Computed values

## PtSi, (101) film, ca. 8 Å thick, outermost platinum exchanged for cobalt
DFT-r2SCAN results
workfunction: 4.22 eV

## In8Se, (100) film, about 11 Å thick
HISS results
remark: doubtful: this k-mesh is coarse for a metal
workfunction: 3.98 eV

## Ta<sub>8</sub>Mo (space group #139), (110) surface, 13.9 Å thick film
DFT-HSE06 results
workfunction: 4.93 eV

## HfV2SnS8 (space group Pm), sheet, 2 layers
rev-vdW-DF2 results
workfunction: 6.10 eV

## Fe7Co (space group Fmmm), (110) surface, 4.0 Å film
DFT-PBEsol results
workfunction: 4.86 eV

## Sc<sub>6</sub>RuGa<sub>2</sub> (space group #189), (10-10) surface, 19.8 Å thick film
DFT-r2SCAN results
workfunction: 3.31 eV

## MgHfBi (space group #129), (100) surface, 4.3 Å thick film
vdW-DF3-opt1 results
workfunction: 4.03 eV

## Ag<sub>3</sub>CuIn<sub>3</sub> (space group #194), (10-10) surface, 14.4 Å thick film
r²SCAN+D3(BJ)-ATM results
workfunction: 4.11 eV

## Co<sub>2</sub>Ni<sub>7</sub>, (11-20) film, ~8 Å thick ({211} of the parent cubic lattice)
optB88-vdW results
workfunction: 4.75 eV

## MnNiCu<sub>2</sub> (space group #139), (100) surface, 7.0 Å thick film
DFT-PBEsol results
workfunction: 4.51 eV

## W<sub>2</sub>Fe<sub>3</sub>P (space group #194), (10-10) surface, 8.2 Å thick film
DFT-r2SCAN results
workfunction: 4.73 eV

## AlSn<sub>4</sub>, (001) film, ca. 13 Å thick, outermost tin exchanged for lead
DFT-r2SCAN results
workfunction: 3.92 eV

## Ti4SbN2S (space group P-6m2), (11-20) surface, 4.8 Å film
DFT-r2SCAN results
workfunction: 3.82 eV

## Ti<sub>4</sub>RhAg (space group #123), (110) surface, 8.5 Å thick film
r²SCAN+rVV10 results
workfunction: 4.13 eV

## Sr3PdCu (space group P21/m), (010) surface, 8.3 Å film
r²SCAN+rVV10 results
workfunction: 2.69 eV

## TaFeB (space group P-62m), (10-10) surface, 5.1 Å film
DFT-HSE06 results
remark: doubtful
workfunction: 3.88 eV

## HfZrTaS<sub>6</sub> (space group #149), sheet, layer number N = 1
r²SCAN+D3(BJ) results
workfunction: 5.28 eV

## InGa<sub>2</sub>Sn (space group #129), (101) surface, 12.3 Å thick film
DFT-PBEsol results
workfunction: 4.11 eV

## VNiSi (space group #62), (100) surface, 11.8 Å thick film
DFT-PBEsol results
workfunction: 4.86 eV

## Pd<sub>4</sub>Te (space group #114), (001) surface, 5.7 Å thick film
rVV10 results
workfunction: 4.93 eV

## Y<sub>3</sub>CuGa<sub>2</sub>Al<sub>3</sub> (space group #189), (10-10) surface, 6.0 Å thick film
DFT-PBEsol results
workfunction: 3.37 eV

## Mg<sub>4</sub>In<sub>5</sub>Ga (space group #123), (101) surface, 12.8 Å thick film
DFT-PBEsol results
remark: doubtful: the cells may differ in a second way, such as a distortion that only some of them made, so their differences needn't come from the stated change
workfunction: 3.77 eV

## Co<sub>2</sub>PtNiCu<sub>4</sub> (space group #156), (11-20) surface, 3.8 Å thick film
DFT-HSE06 results
workfunction: 4.27 eV

## OsAl (space group Pm-3m), (110) surface, 10.6 Å film
DFT-HSE06 results
workfunction: 4.95 eV

## AuSn2Bi (space group R3m), (11-20) surface, 8.5 Å film
WC results
workfunction: 4.02 eV

## Pd<sub>2</sub>Te (space group #139), (001) surface, 4.1 Å thick film
rev-vdW-DF2 results
workfunction: 4.60 eV

## La<sub>3</sub>Cu<sub>2</sub>Sn<sub>2</sub> (space group #71), (100) surface, 10.9 Å thick film
DFT-HSE06 results
workfunction: 3.40 eV

## TaSiP, (100) film, about 8 Å thick, orientation given in the ordered crystal's axes, with vanadium in place of the outermost tantalum
DFT-HSE06 results
remark: doubtful
workfunction: 4.95 eV

## Hf<sub>2</sub>SnSe<sub>5</sub>Te (space group #8), sheet, 2L
rVV10 results
remark: doubtful
workfunction: 5.65 eV

## SrMg2Pt (space group Cmcm), (001) surface, 8.1 Å film
DFT-HSE06 results
workfunction: 3.13 eV

## Ti<sub>2</sub>InAl (space group #123), (110) surface, 8.1 Å thick film
DFT-r2SCAN results
workfunction: 4.13 eV

## Sr<sub>6</sub>Rh<sub>2</sub>Ag (space group #162), (11-20) surface, 3.7 Å thick film
DFT-r2SCAN results
workfunction: 2.47 eV